Q: What does r²SCAN+rVV10 give for Ag2PtTm3 (space group P-3m1)?
A: The formation energy is -0.7 eV/atom.

Task: estimate the DD-r²SCANH with spin-orbit coupling result for Ag2In2S5Zn (space group I-42d).
Answer: DD-r2SCANH minimum direct gap minus fundamental gap 0.00 eV

Task: estimate the r²SCAN result for GeIrSe (space group P21).
Answer: formation energy -0.5 eV/atom

Q: What does r²SCAN+rVV10 give for BaLa5Se8 (space group I-4)?
A: The B_0 is 65 GPa.